Task: estimate the r2SCAN+U+rVV10 result for sodium gadolinium titanium oxide (NaGdTiO4) (space group Pbcm).
Answer: volume 12.5 Å^3/atom

Q: What does r2SCAN meta-GGA give for the intermetallic ErMo2Al4(101) surface (space group I4/mmm)?
A: The E_surf is 1.95 J/m².

Q: What does r2SCAN+rVV10 give for intermetallic Sc2Al3 (space group Fdd2)?
A: The K0 is 84 GPa.

Q: What does G₀W₀@r2SCAN (with r2SCAN's spin-orbit coupling added) give for 2H-tungsten diselenide?
A: The calculated lowest direct energy gap at the G0W0 level including spin–orbit interaction is 1.71 eV and the calculated difference between the direct and fundamental band gaps (G0W0+SOC) is 0.32 eV.